DFT results

Within r²SCAN+rVV10 with HSE06 band edges, a missing Mg atom in MgCd₂Se₂S in Cmc2₁, No. 36 is found to have a number of unpaired electrons in the +2 charge state of 0.00, a number of unpaired electrons in the 0 charge state of 0.00, a number of unpaired electrons in the -1 charge state of 1 and a number of unpaired electrons in the -2 charge state of 0.00. A substitutional Li impurity at the Mg site in 6H-perovskite Ba₃MgSb₂O₉ was studied in r²SCAN with HSE06 band edges (remark: further charges may be stable), where its number of unpaired electrons in the 0 charge state equals 1 and its number of unpaired electrons in the -1 charge state equals 0.00. Within r²SCAN with HSE06 band edges, a substitutional Ti impurity at the Nb site in KNaLaNbO₅ in P4/nmm, No. 129 (remark: further charges may be stable) is found to have a number of unpaired electrons in the +1 charge state of 0.00, a number of unpaired electrons in the 0 charge state of 1 and a number of unpaired electrons in the -1 charge state of 0.00. Within r²SCAN with HSE06 band edges, a substitutional Ti impurity at the Ta site in fergusonite HoTaO₄ in C2/c, No. 15 is found to have a number of unpaired electrons in the +1 charge state of 0.00, a number of unpaired electrons in the 0 charge state of 1, a number of unpaired electrons in the -1 charge state of 0.00 and a number of unpaired electrons in the -2 charge state of 1. A substitutional Sb impurity at the Ge site in ordered MgSn₀.₅Ge₀.₅P₂ in I4̄, No. 82 was studied in r²SCAN with HSE06 band edges, where its number of unpaired electrons in the +1 charge state equals 0.00, its number of unpaired electrons in the 0 charge state equals 1 and its number of unpaired electrons in the -1 charge state equals 0.00. Within r²SCAN with HSE06 band edges, Al vacancy in AlN in P42/mnm is found to have a number of unpaired electrons in the -2 charge state of 1 and a number of unpaired electrons in the -3 charge state of 0.00. Within r²SCAN with HSE06 band edges, a substitutional Al impurity at the Sn site in Sn(SeO₃)₂ in P2₁/c, No. 14 (remark: further charges may be stable) is found to have a number of unpaired electrons in the 0 charge state of 1 and a number of unpaired electrons in the -1 charge state of 0.00. Within r²SCAN with HSE06 band edges, interstitial O in MgSeO3 in Pnma is found to have a number of unpaired electrons in the +2 charge state of 0.00, a number of unpaired electrons in the 0 charge state of 0.00, a number of unpaired electrons in the -1 charge state of 1 and a number of unpaired electrons in the -2 charge state of 0.00. Within r²SCAN with HSE06 band edges, antisite Zn on the vanadium sublattice in AgZnVO₄ in I4̄, No. 82 (remark: further charges may be stable) is found to have a number of unpaired electrons in the 0 charge state of 1, a number of unpaired electrons in the -2 charge state of 1 and a number of unpaired electrons in the -3 charge state of 0.00. Within r²SCAN with HSE06 band edges, a substitutional Ga impurity at the Si site in 3C-SiC in F4̄3m, No. 216 (remark: further charges may be stable) is found to have a number of unpaired electrons in the 0 charge state of 1 and a number of unpaired electrons in the -1 charge state of 0.00. Within r²SCAN with HSE06 band edges, interstitial H in B-Nb2O5 in C2/c (remark: further charges may be stable) is found to have a number of unpaired electrons in the +1 charge state of 0.00 and a number of unpaired electrons in the 0 charge state of 1. Interstitial Ge in chalcopyrite CdGeP2 in I-42d was studied in r²SCAN with HSE06 band edges (remark: further charges may be stable), where its number of unpaired electrons in the +2 charge state equals 0.00, its number of unpaired electrons in the +1 charge state equals 1 and its number of unpaired electrons in the 0 charge state equals 0.00. A substitutional Li impurity at the Ca site in Ca₂ZrO₄ in Pbam, No. 55 was studied in r²SCAN with HSE06 band edges (remark: further charges may be stable), where its number of unpaired electrons in the 0 charge state equals 1 and its number of unpaired electrons in the -1 charge state equals 0.00. Within r²SCAN with HSE06 band edges, interstitial Cs in CsMgH3 in R-3m (remark: further charges may be stable) is found to have a number of unpaired electrons in the +1 charge state of 0.00 and a number of unpaired electrons in the 0 charge state of 1. A substitutional La impurity at the Si site in zinc-blende Ge₀.₅Si₀.₅ was studied in r²SCAN with HSE06 band edges, where its number of unpaired electrons in the +1 charge state equals 0.00, its number of unpaired electrons in the 0 charge state equals 1 and its number of unpaired electrons in the -1 charge state equals 0.00. Within r²SCAN with HSE06 band edges, the O self-interstitial in CsNaTiO₃ in Cmcm, No. 63 is found to have a number of unpaired electrons in the +1 charge state of 1, a number of unpaired electrons in the 0 charge state of 0.00, a number of unpaired electrons in the -1 charge state of 1 and a number of unpaired electrons in the -2 charge state of 0.00. N vacancy in Ba(N3)2 in P21/m (site 2e at 0.78 0.25 0.58) was studied in r²SCAN with HSE06 band edges (remark: From another starting structure this defect rearranged the whole cell, so a lower form exists, its energies are upper limits, and its levels may be wrong), where its number of unpaired electrons in the +1 charge state equals 0.00, its number of unpaired electrons in the 0 charge state equals 1 and its number of unpaired electrons in the -1 charge state equals 2. Within r²SCAN with HSE06 band edges, antisite S on the Zn sublattice in ordered Mg₀.₂₅Zn₀.₇₅S in P4̄3m, No. 215 is found to have a number of unpaired electrons in the +2 charge state of 0.00, a number of unpaired electrons in the +1 charge state of 1, a number of unpaired electrons in the 0 charge state of 0.00, a number of unpaired electrons in the -1 charge state of 1 and a number of unpaired electrons in the -2 charge state of 0.00. A substitutional La impurity at the Sr site in Sr₃O(CO₄) in I4/mcm, No. 140 (8h site at (0.18, 0.68, 0)) was studied in r²SCAN with HSE06 band edges (remark: further charges may be stable), where its number of unpaired electrons in the +1 charge state equals 0.00 and its number of unpaired electrons in the 0 charge state equals 1. Within r²SCAN+rVV10 with HSE06 band edges, a missing O atom in anti-Ruddlesden-Popper Ba₄Sb₂O (remark: further charges may be stable; The perfect crystal gains by a distortion that a defect or a carrier set off in another calculation, so it is probably unstable at 0 K, and these numbers are for the undistorted form) is found to have a number of unpaired electrons in the +2 charge state of 0.00 and a number of unpaired electrons in the +1 charge state of 1. A substitutional N impurity at the O site in KNb₃O₈ in Cmcm, No. 63 (4c site (0, 0.28, 0.25)) was studied in r²SCAN with HSE06 band edges, where its number of unpaired electrons in the +1 charge state equals 2, its number of unpaired electrons in the 0 charge state equals 1 and its number of unpaired electrons in the -1 charge state equals 0.00. Within r²SCAN with HSE06 band edges, Co on Li's site in LiVO2(TeO3) in P212121 (remark: further charges may be stable) is found to have a number of unpaired electrons in the +1 charge state of 3. Within r²SCAN with HSE06 band edges, O vacancy in SrB2O4 in Pbcn (site 8d at 0.09 0.24 0.59) is found to have a number of unpaired electrons in the +2 charge state of 0.00, a number of unpaired electrons in the 0 charge state of 0.00 and a number of unpaired electrons in the -1 charge state of 1. A substitutional As impurity at the Se site in orthorhombic SiSe₂ was studied in r²SCAN+rVV10 with HSE06 band edges, where its number of unpaired electrons in the +1 charge state equals 0.00, its number of unpaired electrons in the 0 charge state equals 1 and its number of unpaired electrons in the -1 charge state equals 0.00.